First-principles data

Q: What does LC-ωPBE-D3(BJ)/SMD//B3LYP-D4 give for the aqueous cleavage of the Si-O bond of SiF3-OSi(OH)3 (a cluster model of SiO2) by HF with acetic acid (3 further explicit waters, etchant at 1 mol/L, its parts already together, associative path) (remark: this method missed its lab check)?
A: The effective activation Gibbs energy at 25 °C (maximum rise above the lowest preceding minimum, reactants included) is 28.3 kJ mol⁻¹ and the log10 k (Eyring, per bond, k in s⁻¹, 25 °C, 1 M preassociated etchant) is 7.8.